- monoclinic hafnia, Ruᵢ, total magnetic moment 1 μB for q = +3 and 2 μB for q = +2: r2SCAN + one-dimensional multiphonon theory with HSE06 coupling (remark: a lower electronic state was found; the spin is unsure; from an extrapolated curve; other routes probably dominate; such values missed their lab check badly, and real capture can be far faster) electron trapping cross-section at 300 K, direct multiphonon mechanism, trap charge +3 before capture 3.3e-21 cm²
- Si2N2O in Cmc21, vacancy of O next to a vacancy of O, charge -1, spin 1/2, about Cs symmetry, nucleus: N with 3 Si at 1.72 to 1.76 Å, 1.76 Å from the atom with the most spin, mean of 2 alike: PBEsol on HSE06 geometries isotropic hyperfine parameter A_iso of ¹⁴N 13.7 MHz, dipolar hyperfine coupling T of ¹⁴N (A∥ = A_iso + 2T) 0.84 MHz, C_Q(¹⁴N) -2.02 MHz, Voronoi atomic spin population ρ 0.028 electrons
- amorphous In-Ga-Zn oxide (In:Ga:Zn = 5:1:6), O atom (bonded to 1 Ga and 3 Zn; 2.75 Å from the defect) at an O vacancy holding one H (charge +1; as H on metal; the missing O was bonded to 1 In, 1 Ga and 1 Zn; nearest metals Ga at 1.8 Å, Zn at 2.0 Å, In at 2.5 Å, Zn at 3.3 Å and In at 3.8 Å): r²SCAN (remark: not checked against measurements; a learned potential made the glass; without the cell's charged background, about 0.2 eV higher per unit of positive charge; with the core hole its sign may differ) initial-state O 1s core-level binding energy shift relative to the O average in the defect-free film 0.72 eV, O 1s BE shift (initial state only, same atom, defective minus pristine) -0.06 eV
- OH-terminated α-quartz SiO₂(0001) (9.7 geminal silanols/nm²), etch step (*O)2Si(OH)2 + HF(g) → (*O)2SiF(OH) + H2O(g) (HF replacing OH, with a neighbouring group of the surface as the proton's relay), lateral cell area of 1.44 nm²: r2SCAN+rVV10 r(Si-F) at the TS, bond formed 2.28 angstrom, O-H distance at the transition state (a bond that the reaction forms, shorter of two) 1.04 Å, O-H distance at the transition state (a bond that the reaction forms, longer of two) 1.07 Å, F-H separation at the saddle point (bond broken in the reaction) 1.33 angstrom, O-H separation at the saddle point (bond broken in the reaction) 1.47 angstrom, Si-O separation at the saddle point (bond broken in the reaction) 1.74 angstrom
- the aqueous cleavage of the Si-N bond of SiF3-NHSiH3 (a cluster model of silicon nitride) by H3PO4, 3 further explicit waters, etchant at 1 mol/L, associative path: B3LYP-D4/C-PCM (remark: this method missed its lab check; ωB97M-V's Si-N barriers are far below those from measured etch rates) Gibbs free energy rise ΔG (25 °C, between the two barrier-defining points of ωB97M-V) 45.7 kJ/mol
- freestanding (10-10)-oriented film of wurtzite GaN (P63mc, 6 cation layers thick), (2×1) surface cell of 33 Å², 1 NH₃ adsorbed per side: r2SCAN+rVV10 (remark: not checked against measurements) d_1,2 (cation layers numbered from the surface, mean of both surfaces) 2.722 angstrom, d_2,3 (cation layers numbered from the surface, mean of both surfaces) 2.750 angstrom, d_3,4 (cation layers numbered from the surface, mean of both surfaces) 2.753 angstrom
- 2H-WS2 (P63/mmc) with P on 2.08% of the S sites (7.7×10²⁰ cm⁻³), bulk layered crystal, periodic array of neutral dopants, at the undoped r2SCAN+rVV10 lattice, no spin-orbit coupling: LAK on r2SCAN+rVV10 geometries (remark: the same calculation in HSE06 missed its lab check) optical effective mass of the undoped host at the same hole concentration in the rigid-band approximation 0.776 m_e, unscreened plasma frequency ħω_p (rigid-band model of the undoped host, same hole density) 1.17 eV
- amorphous 1:3:2 indium-gallium-zinc oxide, O atom (bonded to 2 Ga and 1 Zn; 2.57 Å from the defect) at an O vacancy (charge 0; the missing O was bonded to 3 Ga; nearest metals Ga at 1.4 Å, Ga at 1.7 Å, Ga at 2.1 Å, Ga at 3.5 Å and Ga at 3.5 Å): LAK on r2SCAN geometries (remark: such values missed their lab check; a learned potential made the glass) ¹⁷O quadrupolar coupling constant C_Q 5.82 MHz
- 5-fold site on the GaF₃(01-12) surface, reaction Ga* + 3 F* + 2 HNMe2(g) → Ga vacancy + GaF(NMe2)2(g) + 2 HF(g) at a top Ga atom (originally bonded to 5 F), lateral cell area of 2.01 nm²: RPBE//r2SCAN+rVV10 (remark: r2SCAN+rVV10 missed its lab check on which materials etch) ΔE_rxn per atom removed (overall reaction) 3.26 eV
- intermetallic ZrNi₂Al₅ in I4/mmm, No. 139, structure optimized with r2SCAN: PBEsol areal ballistic conductance for transport normal to the (001) plane 0.308 ×10¹⁵ S/m², areal ballistic conductance for transport normal to the (100) plane 0.514 ×10¹⁵ S/m², areal ballistic conductance for transport normal to the (110) plane 0.525 ×10¹⁵ S/m², areal ballistic conductance for transport normal to the (101) plane 0.502 ×10¹⁵ S/m², areal ballistic conductance for transport normal to the (111) plane 0.518 ×10¹⁵ S/m²
- complex of one oxygen vacancy and 2 fluorine atoms near the a-Al₂O₃/a-In₃GaZn₂O₈ interface, 2.6 Å from interface 1 on the amorphous In₃GaZn₂O₈ side: r²SCAN (remark: one site in one model; the defect moves or rebonds away from this site; a lower structure may be missing; not checked against measurements) E_b (positive = bound) vs. 2 isolated interstitial F atoms 5.9 Å into a-In₃GaZn₂O₈, E_F at the VBM of a-In₃GaZn₂O₈ 1.93 eV, binding energy of 2 F atoms relative to separate interstitials 5.9 Å into amorphous In₃GaZn₂O₈ (positive if bound), Fermi level in the middle of the amorphous In₃GaZn₂O₈ band gap 1.93 eV, F binding energy, positive when bound, referenced to 2 separate F_i 5.9 Å into a-In₃GaZn₂O₈, E_F at the CBM of a-In₃GaZn₂O₈ 1.93 eV
- gaseous NiBr(NH2), name: amidobromonickel: ωB97X-D3(BJ) ZPVE 0.691 eV, ω_min (harmonic) 86 1/cm, highest vibrational frequency in the harmonic approximation 3660 1/cm